Crystal, Space group, System, Method, Remark, Result
monoclinic hafnium(IV) oxide, "P21/c, #14", "interstitial N atom next to an interstitial N atom, charge -2, at a 3-fold site of O, C1 symmetry, local vibrational mode: the only one, mainly a stretch of N-N", DFT (r2SCAN), "its lab check passed, but had no case like this", harmonic wavenumber 1585 cm^-1; harmonic vibrational wavenumber after double ¹⁴N → ¹⁵N substitution of the defect's two N atoms 1531 cm^-1
intermediate in the aqueous cleavage of the Nb-N bond of NbO(OH)2-NHNbO(OH)2 (a cluster model of the oxidised surface of a nitride of Nb) by F⁻, -, "3 further explicit waters, etchant at 1 mol/L, a path on which the metal first binds the new group; at this point: with the bond whole and a new group other than water on the metal", ωB97M-V/SMD//B3LYP-D4, -, WBI of the Nb–N bond to the leaving group 0.40; charge of the central Nb in Knizia's intrinsic atomic orbital scheme 1.81 e; intrinsic atomic orbital (IAO) charge of the departing nitrogen -0.96 e; Nb–F Wiberg index for the newly created bond 0.53
(0001) surface of β-Si3N4 bearing 6.0 NH2 and 6.0 NH per square nanometer, -, "band of the wag of NH2 bonded to Hf and Si (mixed with the Si-N stretch of NH2 bonded to Hf and Si; the lower in wavenumber of 2 such; one mode per cell) at the reacting site after the step N-H* + Hf(OMe)4 → N-Hf(OMe)3* + MeOH, computational cell 1.5 nm² in area", r2SCAN+rVV10, such values missed their lab check in r2SCAN+rVV10; the product may have lower forms, harmonic wavenumber 778 cm^-1
Be17Ta2, "R-3m, #166", at the r2SCAN equilibrium geometry, HSE06 + Boltzmann transport with a constant relaxation time, the same calculation in r2SCAN missed its lab check on Hall coefficients for a constant mean free path, "ordinary low-field Hall coefficient RH for B ∥ a at 295 K (negative for electrons) 4.93 ×10⁻¹⁰ m³/C; ordinary weak-field Hall coefficient at 295 K with the field along the c axis (negative for electron-like carriers) 1.02 ×10⁻¹⁰ m³/C; orientation-averaged normal Hall coefficient at 295 K (low field, negative for n-type conduction) 3.63 ×10⁻¹⁰ m³/C"
non-crystalline Si2N2O, -, "one N2 molecule, at the minimum-energy site of one simulation cell, centre 2.62 Å from the closest atom of the guest-free glass, closest contact N···N = 2.71 Å", r2SCAN on r2SCAN+rVV10 geometries, "not checked against measurements; a learned potential made the glass; for the intact gas, which may also react with the glass", "incorporation energy E_inc (free-gas reference, negative means bound) 0.59 eV"
C, Fd-3m, "V on C's site, charge +1, V relaxed off the site, no free-carrier scattering, 1e20 defects/cm³", HSE06 (partly with r2SCAN force constants) + T-matrix and Boltzmann transport, "the same calculation in r2SCAN missed its lab check on dopants that give free carriers; from a small supercell, whose images affect the defect strongly", lattice thermal conductivity at 300 K with defect scattering from the mass difference only 787 W/mK; LTC at 300 K with the defect modelled solely by changes in interatomic force constants 979 W/mK
SiI2 adsorbed on Si-terminated hexagonal MoSi2(10-11), -, -, rev-vdW-DF2, the surface itself rearranges, shortest I–Si bond length between adsorbate and surface 2.79 angstrom; shortest Si_ads–Si_surf distance 2.38 angstrom; shortest Si–Mo bond length between adsorbate and surface 2.49 angstrom; longest I-Si bond length in the adsorbate 2.70 angstrom
gaseous Ag(NH3), -, name: amminesilver, ωB97M-V//ωB97X-D3(BJ), -, Ag 5s contribution to the orbital occupied by the extra electron in the fragmented anion 98 %; r.m.s. radius of the captured electron's orbital in the anion after dissociation 2.4 angstrom
"aqueous-phase reaction SiH3-SiH3 + HF2⁻ (Si–Si cleavage, Si cluster model)", -, "3 added explicit waters, c(etchant) = 1 mol/L, along the associative path", ωB97M-V/SMD//B3LYP-D4, this method missed its lab check, "ΔG‡ at 25 °C (maximum rise in G from the reactants or any prior minimum) 88.8 kJ mol⁻¹; base-10 logarithm of the per-bond Eyring rate in s⁻¹ at 25 °C and an etchant concentration of 1 mol L⁻¹ -2.8; log k2 (Eyring, per bond, k2 in M⁻¹ s⁻¹, 25 °C, infinite dilution) -2.8"
formation of Zn(SiCl2CH3)(CH3) from Zn(CH3)2 and SiCl2 via gas-phase insertion, -, -, ωB97X-D3(BJ), -, "length of the reacting Zn–C bond in the first reactant 1.94 angstrom; Mayer bond order of the reacting Zn-C bond in the first reactant 1.01; q(Zn) (Hirshfeld, reactant 1) 0.48 e"
InGaZnO4 in a low-density amorphous state at 4.75 g/cm³, -, "O atom (bonded to 1 In and 2 Zn; to 2 In and 2 Zn without the defect; 3.61 Å from the defect) at an O vacancy holding two H (charge 0; as two H on metals; the missing O was bonded to 2 In and 1 Ga; nearest metals Ga at 1.7 Å, In at 2.0 Å, In at 2.4 Å, Ga at 3.3 Å and Zn at 3.8 Å)", LAK on r2SCAN geometries, such values missed their lab check; a learned potential made the glass, ¹⁷O quadrupole coupling C_Q (eQV_zz/h) 4.20 MHz
bare bixbyite In2O3(111), -, "reaction In* + 3 HCl(g) + 2 PMe3(g) → In vacancy holding 3 H + InCl3(PMe3)2(g) at a top In atom (originally bonded to 5 O), 1.78 nm² cell", HSE06-D3(BJ)//r2SCAN+rVV10, not checked against measurements, "overall reaction energy, normalised to the number of atoms removed -4.09 eV"
amorphous In-Ga oxide (In:Ga = 3:1), -, "In atom (bonded to 6 O; 2.92 Å from the defect) at interstitial H (charge +1; as a hydroxyl; nearest metals In at 2.6 Å, In at 2.7 Å, In at 2.8 Å, In at 2.9 Å and In at 3.0 Å)", DFT (r2SCAN), "such values missed their lab check, which had only other elements; a learned potential made the glass; includes a lasting rearrangement of the glass", ¹¹⁵In NMR quadrupolar coupling parameter C_Q -118 MHz; ηQ 0.29
gas-phase reaction [AlH2(NH2)]2 → 2 AlH2(NH2), -, -, ωB97M-V//PBE0-D3(BJ), not checked against measurements, "ΔH_diss(298 K) 232.9 kJ mol⁻¹; free energy change ΔG for the reaction at 298 K, 1 bar 177 kJ mol⁻¹; free energy change ΔG for the reaction at 500 K, 1 bar 139 kJ mol⁻¹; free energy change ΔG for the reaction at 700 K, 1 bar 102 kJ mol⁻¹"
B19′ CuZr, -, r2SCAN-optimized geometry with lattice parameters a < b < c, PBEsol + Boltzmann transport with a constant mean free path, the same calculation in r2SCAN missed its lab check; the lattice has imaginary phonons at 295 K in one or more functionals; the mean Hall coefficient's sign depends on the scattering that is assumed, 1/(e·abs(mean RH)) at 295 K 30.6 ×10²² cm⁻³; μH/λ at 295 K (mean free path λ in nm) 0.135 cm²/(V s)
single Ag-for-Si substitution 4.4 Å under the mixed Co–Si termination of CoSi(100), -, -, rev-vdW-DF2, this method missed its lab check on pure metals; the clean slab may be magnetic, "E_sub (Ag replacing Si, solid Ag and Si as references) 3.03 eV"